{"formula": "La2TeSeS", "sg": "P2/m", "xc": "SCAN+rVV10", "energy of formation [eV per atom]": -2.01}
{"formula": "AlInCu2S2Se2", "sg": "C2", "xc": "HSE06", "volume [Å³ per atom]": 21.7}
{"formula": "SO2", "sg": "P212121", "case": "under +3% shear between [001] and [010]", "xc": "PET-MAD-S 1.6+D3(BJ) (machine-learned potential)", "energy relative to the unstrained cell [meV/atom]": 0.500, "shear stress [GPa]": 0.291}
{"formula": "MgCO3", "sg": "P321", "case": "+1% uniaxial strain along [0001]", "xc": "MS0", "calculated band gap [eV]": 5.65}